Within r2SCAN, a Si dangling bond (backed by one Ge, one O and one Si) with B in place of the Si near the interface of SiO2 on Si0.5Ge0.5(001) strained to Si (0.7 angstroms inside the Si0.5Ge0.5 from interface 2) (remark: one site in one model; shallow levels aren't counted) is found to have a stable charge state across the Si0.5Ge0.5 band gap of 0.00 e.